First-principles data

## CH2CC adsorbed on Al/Cu-terminated η2-CuAl(001) (axes b < c < a)
rev-vdW-DF2 results
shortest bond from adsorbate C to surface Cu: 1.95 Å
shortest bond from adsorbate C to surface Al: 1.95 Å
longest C-C bond length within the adsorbate: 1.44 Å
C-H bond length within the adsorbate: 1.10 Å

## Cp/Cu(111)
rev-vdW-DF2 results
shortest bond from adsorbate C to surface Cu: 2.18 Å
longest C-C bond length within the adsorbate: 1.45 Å